compound & space group & theory & remark & formation energy [eV per atom] \\
\hline
NbZn$_{2}$Ag & P4/mmm, tetragonal & r2SCAN & - & -0.09 \\
lithium aluminum selenide & P-4m2 & PBEsol & - & -1.03 \\
Ga$_{5}$AlN$_{4}$Sb$_{2}$ & P3m1, trigonal & PET-MAD-S 1.6 (machine-learned potential) & - & -0.39 \\
ScHfN & P-6m2, hexagonal & LDA & - & -1.53 \\
ZrSn$_{2}$CuN & P4/mmm, tetragonal & PET-OMAD-S (machine-learned potential) & - & 0.04 \\
AlHfZn & I4mm & LDA & - & -0.24 \\
Ta$_{2}$TiC$_{3}$ & Immm, orthorhombic & r2SCAN & - & -0.90 \\
Ag$_{2}$WTe$_{4}$ & I-42m, tetragonal & BEEF-vdW & - & 0.03 \\
CdGa$_{4}$Bi$_{4}$Te & R3m, rhombohedral & LDA & doubtful: it includes the strain energy of another functional's geometry & -0.01 \\
LiMoOsAl & F-43m, cubic & r2SCAN & - & -0.34 \\
ZrCo$_{5}$ & F-43m, cubic & r2SCAN+rVV10 & - & -0.13 \\
L12 Pd$_{3}$Au & - & PBEsol & - & -0.05 \\
Be$_{2}$Zn$_{3}$Se$_{5}$ & R3m, rhombohedral & LAK & doubtful: it includes the strain energy of another functional's geometry & -0.84 \\
CaYAuAg & F-43m, cubic & MACE-MPA-0 (machine-learned potential) & - & -0.57 \\
CaPtAuIn & R3m, rhombohedral & PBEsol & - & -0.61 \\
LaAg$_{4}$ & I4/mmm, tetragonal & r2SCAN+SOC & - & -0.19 \\
KY$_{2}$NbO$_{6}$ & R3, rhombohedral & MACE-MPA-0 (machine-learned potential) & - & -3.09 \\
LiSbS$_{2}$ & Pnma, orthorhombic & HSE06+D3(BJ) & - & -0.87 \\
Sc$_{3}$VO$_{4}$Cl$_{4}$ & Fmm2, orthorhombic & r2SCAN+D3(BJ) & - & -3.04 \\
AlSn$_{2}$GeC$_{3}$N & Pm, monoclinic & HSE06 & - & 0.26 \\
BeHgS2 & P-4m2 & r2SCAN & - & -0.63 \\
Pb$_{5}$S$_{2}$Se$_{2}$Te & R3m, rhombohedral & AM05 & - & -0.49 \\
RbVI$_{3}$ & P6$_{3}$/mmc, hexagonal & HSE06 & not the ground state & -1.41 \\
Lu$_{2}$Ni$_{2}$Al & Immm, orthorhombic & HSE06 & - & -0.59 \\